Simulation summary

B2GP-PLYP-D3(BJ)//ωB97X-D3(BJ) run on gas-phase dissociative electron attachment e⁻ + La(allyl)3 → La(allyl)2 + allyl⁻ (remark: not checked against measurements) finished: Eth (thermochemical, 0 K) = 2.65 eV
ωB97M-V/SMD//B3LYP-D4 run on first transition state in the aqueous oxidation of the Ge-Ge bond of Ge(OGeH3)2(GeH3)-GeH3 (a cluster model of germanium under its native oxide) by peracetic acid, 3 further explicit waters, etchant at 1 mol/L, multistep oxidation; at this point: Ge-O forms and 4 H transfers finished: Ge–Ge(leaving group) Wiberg bond index = 0.92, IAO-derived charge of the germanium center = 0.90 e, IAO charge on the leaving Ge = 0.24 e, Wiberg bond order of the Ge–O bond being formed = 0.25
PBEsol on r²SCAN+rVV10 geometries run on unsupported (111) nanosheet comprising 6 cationic layers of m-Hf0.5Zr0.5O2 (P21/c), Hf/Zr alternating planes, non-passivated, 2 Y_Hf and 1 V_O in each 49 Å² cell, dopants placed in the outermost cation layer (remark: not checked against measurements) finished: solution energy relative to bixbyite Y2O3 and monoclinic HfO2 = -0.250 eV per Y, change in the vacuum level difference across the slab relative to the undoped slab (surface closer to the dopants minus surface farther away) = -0.33 eV
B3LYP-D4/C-PCM with no outer waters run on aqueous [Hg(C6H5N3)(H2O)5]²⁺, distorted octahedral, singlet, ligand bound by 1 ring N, protonated at ring N; ligand, in any protonation state: benzotriazole finished: highest ν_harm = 3831 cm^-1
PBE0-D3(BJ)//ωB97X-D3(BJ) run on the gas-phase insertion ScBr3 + GeH2 → Sc(GeH2Br)Br2 (remark: the same calculation in ωB97M-V missed its lab check on transition metals' reaction enthalpies; the bond is only partly broken in the product) finished: enthalpy of reaction at 298 K = -158.0 kJ/mol
r2SCAN meta-GGA run on a-In–Ga–Zn–O with cation ratio In:Ga:Zn = 2:3:1, Ga atom (bonded to 4 O; 3.62 Å from the defect) at interstitial H (charge -1; as H on metal; nearest metals Ga at 1.7 Å, Zn at 1.7 Å, Ga at 2.5 Å, In at 3.5 Å and In at 3.6 Å) (remark: such values missed their lab check; a learned potential made the glass; usually not the lowest form at this charge; includes a lasting rearrangement of the glass; the sign means little, as η is near 1) finished: nuclear quadrupole coupling constant C_Q of ⁷¹Ga = -23.3 MHz, EFG tensor asymmetry = 0.97
harmonic transition-state theory on rev-vdW-DF2 run on reaction AlH3(N(CH3)3)* → AlH2(N(CH3)3)* + H* on Mo(110) precovered with 10.7 F per nm², cell cross-section 1.12 nm^2 (remark: this method missed its lab check on clean surfaces' barriers; the layer rearranges into a higher form than its reference, and a lower one may exist; an adsorbed state may be short-lived; it may split as it lands; the layer has a lower arrangement that the search missed; may be too fast, as any rise to the separated fragments isn't counted) finished: log10 of the forward rate coefficient in s⁻¹ at 200 °C = 12.4, log10 of the forward rate coefficient in s⁻¹ at 300 °C = 12.5, log10 of the forward rate coefficient in s⁻¹ at 400 °C = 12.6
r²SCAN+rVV10 run on InMe3 adsorbed on bare diamond(100), with symmetric dimers (2×1), coverage 0.99 per nm², reacted: split into InCH3 (on C) and 2 × CH3 (on C), 2 In-C bonds opened finished: nonlocal vdW term of the adsorption energy = -0.63 eV
LC-ωPBE-D3(BJ)/SMD//B3LYP-D4 run on H3PO4-mediated Ge–O bond scission in the SiGe model cluster GeH(SiH3)2-OH in water, 3 added explicit waters, c(etchant) = 1 mol/L, associative path instead of the lowest path located (remark: this method missed its lab check) finished: effective activation Gibbs energy at 25 °C (maximum rise above the lowest preceding minimum, reactants included) = 48.1 kJ/mol
r²SCAN-D4//ωB97X-D3(BJ) (ωB97X-V for some structures) run on gas-phase ligand-exchange reaction WHF5 + BH3 → WH2F4 + BH2F (remark: not checked against measurements) finished: enthalpy change at 298 K from the separated reactants to the singlet activated complex of step 2 of 2 = -52.3 kJ/mol
rev-vdW-DF2 run on Al/Co-terminated (110) face of CoAl with one scandium atom substituted at a top-layer aluminum site (remark: this method missed its lab check on pure metals) finished: Sc_Al defect formation energy with chemical potentials from solid Sc and solid Al = -0.15 eV, segregation energy relative to the equivalent site 4.1 Å below the surface (negative if this site is favored) = -0.77 eV
HSE06 on r²SCAN geometries run on a-In-Ga-O (cation ratio In:Ga = 1:2), In atom (bonded to 7 O; 3.45 Å from the defect) at an O vacancy holding two H (charge +2; as one H on metal and a hydroxyl; the missing O was bonded to 2 Ga; nearest metals Ga at 1.8 Å, Ga at 2.0 Å, Ga at 2.7 Å, In at 3.3 Å and In at 3.5 Å) (remark: such values missed their lab check, which had only other elements; a learned potential made the glass) finished: C_Q (e²qQ/h) of ¹¹⁵In = -95 MHz
HSE06 hybrid DFT run on Al2SiO5 film on the GaN(0001) substrate, N atom (bonded to 1 Ge at 1.81 Å and 3 Ga at 1.98 to 2.13 Å; bonded to the added Ge; 1.5 Å into the GaN from the interface at the Ga face (0001) of GaN) at a Ga dangling bond (backed by three N) with Ge in place of the Ga (charge +2; 1.3 Å into the GaN from the interface at the Ga face (0001) of GaN) in a stack (remark: one small model of the interface) finished: ground-state N partial charge from intrinsic atomic orbitals = -0.84 e
r²SCAN ΔSCF on r²SCAN+rVV10 geometries run on hydroxylated h-La2O3(0001) with 10.0 OH nm⁻², Al atom (in AlClHO; bonded to O and Cl, and to 2 O of the surface) of the adsorbed product of the step O-AlMeCl* + H2O → O-AlCl(OH)* + CH4 (earlier: AlMe2Cl monomer binds at O-H and loses Me as CH4), at a coverage of 0.83/nm² (remark: not checked against measurements; one of several forms of this termination; the surface is metastable, as it has a lower form; the product may have lower forms) finished: initial-state component of the Al 2p3/2 core-level binding energy shift, referenced to Al bonded to 2 C and Cl in isolated gas-phase AlMe2Cl = -1.95 eV
r2SCAN meta-GGA run on Mo3Si [Pm-3n], interstitial S, another low site, S next to 1 Si and 4 Mo, 1.33 Å from the nearest ideal Si site finished: lowest of the three local vibrational mode energies of S (host atoms fixed) = 29 meV, second-lowest of the three local vibrational mode energies of S (host atoms fixed) = 51 meV, vibrational quantum hν of S in a rigid host (stiffest of three modes) = 67 meV
r2SCAN meta-GGA run on a-In-Zn-O (cation ratio In:Zn = 5:1), 102 O atoms, quenched, defect-free, sample ID 6 (remark: such values missed their lab check; a learned potential made the glass) finished: average absolute nuclear quadrupole coupling constant C_Q of ¹⁷O across all sites = 2.85 MHz, mean absolute ¹⁷O C_Q of the 28 OM3 sites (M = metal) = 4.06 MHz, mean absolute ¹⁷O C_Q of the 74 OM4 sites (M = metal) = 2.39 MHz
HSE06 ΔSCF on r²SCAN+rVV10 geometries run on hydroxylated (001) surface of monoclinic HfO2 with 7.6 bridging OH groups per nm², C atom (in C8H25HfN4; bonded to 3 H and N; C-N 1.47 Å; one of 2 alike) of reacted Hf(NMe2)4 (turned into C8H25HfN4 (with H from the slab, on Hf and O)), at a coverage of 0.95/nm² (remark: not checked against measurements; other products may be lower) finished: core-level C 1s binding-energy shift relative to C bonded to 3 H and N in gaseous Hf(NMe2)4, a mean over 8 such atoms = -0.87 eV
DD-PBE0 on HSE06 geometries run on cubic In2O3, substitutional mercury impurity at the indium site, charge 0, spin 1/2, on the In site with 6 O at a mean 2.19 Å, about C2 symmetry, nucleus: In with 6 O at 2.13 to 2.23 Å, 2.21 Å from the atom with the most spin, mean of 2 alike finished: e²Qq/h of ¹¹⁵In = 119 MHz, site spin magnetisation (Voronoi-cell integration) = -0.001 electrons
r²SCAN with HSE06 band edges run on ordered In0.25Al0.75As [No. 215], substitutional carbon impurity at the indium site, chemically ordered alloy (remark: this method missed its lab check on levels) finished: E_ZPL (hole capture, initial charge 0) = 1.30 eV, structural relaxation energy after a defect of charge 0 captures a hole = 0.16 eV, average vibrational quantum for hole capture by a center of charge 0 = 31 meV, Huang–Rhys factor S (lower bound, hole capture, q = 0) = 5.1, classical barrier ΔEb for non-radiative hole capture in the 0 charge state = 2.04 eV, emission linewidth at room temperature for hole capture by the 0 charge state = 0.23 eV
HSE06-D3(BJ)//r²SCAN+rVV10 run on HfOF2 (amorphous), ligand transfer F* + BCl3 → Cl* + BFCl2, which hands Cl to a top Hf atom (originally bonded to 6 F), 1.39 nm^2 surface supercell (remark: not checked against measurements; one site of one small amorphous model) finished: E(most strongly bound state found) − E(separated reactants) = -1.36 eV, ΔE (most strongly bound state found → separated products) = 0.99 eV
r²SCAN+rVV10 run on otherwise clean GaAs(110), reaction SiH3* → SiH2* + H* (decomposition of an adsorbed fragment; the group's H moves to a surface Ga atom that is two bonds from its site, and its Si atom bonds to a surface As atom that is three or more bonds from its site) at two bonded surface atoms (Ga-SiH3 and As-H), 1.35 nm² cell (remark: not checked against measurements) finished: energy of reaction = 0.19 eV, ΔE_rxn, product at the best site found = 0.06 eV
r2SCAN meta-GGA run on amorphous Ga2O3, O atom (bonded to 3 Ga; 3.77 Å from the defect) at interstitial H (charge -1; as a hydroxyl; nearest metals Ga at 2.4 Å, Ga at 2.4 Å, Ga at 2.5 Å, Ga at 3.0 Å and Ga at 3.2 Å) (remark: such values missed their lab check; a learned potential made the glass; metals trap two of the electrons) finished: ¹⁷O quadrupole coupling C_Q (eQV_zz/h) = 4.31 MHz, EFG tensor asymmetry = 0.57
r²SCAN+rVV10 run on hydroxylated α-cristobalite SiO2(101) (single silanols, 4.9 OH/nm²), band of the Hf-O stretch of O bonded to C and Hf (mixed with the skeletal bend at O bonded to C and Hf; rock of CH3 bonded to C; the higher in wavenumber of 2 such; one mode per cell) at the reacting site after the step O-H* + Hf(OEt)4 → O-Hf(OEt)3* + EtOH, supercell cross-section 1.6 nm² (remark: not checked against measurements; the product may have lower forms) finished: out-of-plane IR intensity per cell = 0.6 km/mol
LAK on r²SCAN geometries run on amorphous In-Ga-Zn oxide (In:Ga:Zn = 10:1:1), In atom (bonded to 6 O; 3.99 Å from the defect) at an O vacancy (charge +2; the missing O was bonded to 2 In and 1 Zn; nearest metals In at 2.4 Å, Zn at 2.5 Å, In at 2.6 Å, In at 3.3 Å and In at 3.6 Å) (remark: such values missed their lab check, which had only other elements; a learned potential made the glass; the structure isn't a minimum in HSE06; includes a lasting rearrangement of the glass) finished: C_Q (e²qQ/h) of ¹¹⁵In = 303 MHz
r2SCAN meta-GGA run on a-In-Ga-O (cation ratio In:Ga = 3:1), O atom (bonded to 3 In; 3.47 Å from the defect) at interstitial H (charge -1; as H on metal; nearest metals In at 1.8 Å, In at 2.3 Å, Ga at 2.4 Å, Ga at 2.6 Å and Ga at 2.9 Å) (remark: such values missed their lab check; a learned potential made the glass; it may ionize in a larger cell; usually not the lowest form at this charge) finished: ¹⁷O quadrupole coupling C_Q (eQV_zz/h) = 3.84 MHz, EFG tensor asymmetry = 0.26
r²SCAN+rVV10 run on H-covered Ge(110) with one adatom bound to each topmost Ge, etch step (*Ge)(*GeH)2Ge(OCH3) + HF(g) → (*Ge)(*GeH)GeF(OCH3) + *GeH2 (HF breaking the Ge-Ge chain bond), supercell cross-section 1.36 nm² finished: ZPE(TS) − ZPE(adsorbed reactant) = -0.17 eV, zero-point energy correction to the TS energy with respect to the isolated reactants = -0.09 eV, ZPE(adsorbed reactant state) − ZPE(separated reactants) = 0.08 eV, zero-point energy correction to the reaction energy relative to the separated reactants = 0.02 eV
PBEsol + harmonic transition-state theory on rescaled r²SCAN geometries and vibrations run on Si1 Ti1 [No. 62], S_i diffusion, along [010], where transport is fastest, 1 bar S2 atmosphere, treated as an ideal dilute solution without compound formation (remark: not checked against measurements) finished: base-10 logarithm of the permeability in atoms per meter per second at 100 °C = -28.6, base-10 logarithm of the permeability in atoms per meter per second at 400 °C = -8.2, base-10 logarithm of the permeability in atoms per meter per second at 800 °C = 1.3
r²SCAN+rVV10 run on unpassivated surface of amorphous Al2O3, etch step CF4(g) → CF3 (on 1 Al and 1 O) + F (on 1 Al) (CF4 breaking its C-F bond), supercell cross-section 1.11 nm² (remark: one patch of a glass that a learned potential made) finished: μ⊥(products adsorbed) − μ⊥(initial surface) per cell, positive toward the vacuum = -0.16 e Å
r²SCAN+rVV10 run on NH2/NH-terminated β-Si3N4(0001) (6.0 NH2 nm⁻², 6.0 NH nm⁻²), band of the symmetric Si-O stretch of O bonded to C and Si (mixed with the motion of the slab's own bonds; the lower in wavenumber of 2 such; one mode per cell) at the reacting site after the step N-H* + Si(nPr)(OMe)3 → N-Si(nPr)(OMe)2* + MeOH, supercell cross-section 1.5 nm² (remark: the product may have lower forms) finished: average bond length for the stretching mode = 1.653 Å, interatomic force constant along the bond axis, from the Cartesian Hessian = 21.9 eV/Å²
PBEsol ΔSCF on r²SCAN+rVV10 geometries run on hydroxylated wurtzite ZnO(0001), with 5.6 bridging OH per nm², N atom (in C6H15InN; bonded to 3 C; accepting an H bond from O) of the adsorbed product of the step O-H* + InMe2(dmp) → O-InMe(dmp)* + CH4 (dmp = 3-dimethylaminopropyl), coverage 0.92 per nm² (remark: its lab check passed, but had no case like this; the slab has an unscreened polarization field; the slab's own field lowers the top's lines by roughly 0.2 eV against the substrate's; the product may have lower forms) finished: N 1s BE (vs. E_vac of the adsorbate-free surface, one-point calibration to experiment) = 403.26 eV
HSE06 hybrid DFT run on cubic Y2O3 [No. 206], interstitial cobalt (remark: a lower state may be missing; less sure for a partly filled d or f shell; a charge may not be stable; the carriers may be the host's own; the host's gap may be too narrow; this method missed its lab check) finished: ε(+4/+3) − Ev = 0.07 eV, Ec − ε(+4/+3) = 5.59 eV, ε(-1/-2) − Ev = 5.52 eV, Ec − ε(-1/-2) = 0.14 eV
HSE06 hybrid DFT run on rutile TiO2 [No. 136], substitutional tantalum impurity at the titanium site, charge 0, spin 1/2, about C2v symmetry, nucleus: Ti with 6 O at 1.86 to 2.03 Å, 2.86 Å from the atom with the most spin, the higher in isotropic coupling's size of 2 such (remark: hardly checked against measurements for such a metal; the defect's images may have set the spin's place; the orbital term is left out, and may be large) finished: dipolar hyperfine constant T for ⁴⁷Ti (A∥ = a_iso + 2T) = -1.02 MHz